PtAg [R-3m] by HSE06 → density of states within about 0.2 eV of the Fermi level 0.422 states/eV per atom, mean Fermi velocity 8.302 10⁵ m/s
V4Cr3Ir [P4/mmm], Zr substituting for V, 1 in 16 by PBEsol → substitution energy 1.17 eV